Simulation summary

a shorted capacitor of polar (Pca21) Hf0.5Zr0.5O2 (111) between Rh(111) electrodes, 8 cation planes thick, ordered alloy, fcc Rh strained to fit the film, abrupt single-domain model, polarization counted from cubic fluorite, planes counted from the interface that the polarization points away from / r2SCAN+rVV10 (remark: not checked against measurements) / average cation charge from Bader analysis in cation layer 1: 2.59 e / average cation charge from Bader analysis in cation layer 2: 2.67 e / average cation charge from Bader analysis in cation layer 3: 2.67 e / average cation charge from Bader analysis in cation layer 4: 2.67 e / average cation charge from Bader analysis in cation layer 5: 2.67 e / average cation charge from Bader analysis in cation layer 6: 2.67 e
a shorted capacitor of polar (Pca21) Hf0.5Zr0.5O2 (001) between Zr-ended ZrB2(0001) electrodes, 8 cation planes thick, ordered alloy, AlB2-type ZrB2 strained to fit the film, abrupt single-domain model, polarization counted from cubic fluorite, planes counted from the interface that the polarization points away from / r2SCAN+rVV10 (remark: not checked against measurements; the film became distorted at an interface) / average cation charge from Bader analysis in cation layer 1: 2.21 e / average cation charge from Bader analysis in cation layer 2: 2.67 e / average cation charge from Bader analysis in cation layer 3: 2.67 e / average cation charge from Bader analysis in cation layer 4: 2.67 e / average cation charge from Bader analysis in cation layer 5: 2.67 e / average cation charge from Bader analysis in cation layer 6: 2.62 e